Simulation summary

compound	space group	case	functional	remark	volume [Å³ per atom]
FeTi2Si2	P4/mbm, No. 127	+1.5% (100) biaxial strain	r2SCAN	doubtful	14.3
SiSn	P-4m2, No. 115	-	PBEsol	-	26.7